Y on Si's site in 3C-SiC (F-43m) (charge +1, 2 unpaired electrons, no free-carrier scattering, 1e20 defects/cm³) was studied in HSE06 (partly with r2SCAN force constants) + T-matrix and Boltzmann transport (remark: the same calculation in r2SCAN missed its lab check on dopants that give free carriers; leaves out scattering by the defect's spin or reorientation; may not be converged in the phonon mesh; from a small supercell, whose images affect the defect strongly), where its lattice thermal conductivity at 300 K with defect scattering from the mass difference only equals 246 W/(m·K).